Simulation summary

zinc-blende SiC (3C, F-43m) with 6.25% S substitution on the Si sublattice (3.0×10²¹ dopants/cm³) (neutral dopant in a 3m configuration, repeated periodically, cell clamped at the dopant-free r2SCAN lattice, SO coupling ignored) was studied in HSE06 on r2SCAN geometries (remark: not checked against measurements; another form is close in energy, and other methods may prefer it), where its shift on doping of the lowest level into which the valence band edge splits equals -0.143 eV, its spectral weight of the lowest level into which the valence band edge splits equals 62 %, its shift on doping of the second-lowest level into which the valence band edge splits equals 0.053 eV, its spectral weight of the second-lowest level into which the valence band edge splits equals 21 %, its shift on doping of the third-lowest level into which the valence band edge splits equals 0.958 eV and its spectral weight of the third-lowest level into which the valence band edge splits equals 8 %.

Within r2SCAN on r2SCAN+rVV10 geometries, γ-InSe (R3m) doped with N on 2% of the Se sites (3.4×10²⁰ cm⁻³) (bulk, neutral dopants in a periodic supercell, site with 3 In neighbors below the layer midplane (along z), pristine r2SCAN+rVV10 lattice constants, 3m site symmetry, SOC neglected) (remark: not checked against measurements; another form is close in energy, and other methods may prefer it; its carriers are neither clearly free nor bound; the valence band edge is ill-defined) is found to have a shift on doping of the lowest level into which the valence band edge splits (minority spin) of -0.229 eV, a spectral weight of the lowest level into which the valence band edge splits (minority spin) of 42 %, a shift on doping of the second-lowest level into which the valence band edge splits (minority spin) of 0.228 eV and a spectral weight of the second-lowest level into which the valence band edge splits (minority spin) of 56 %.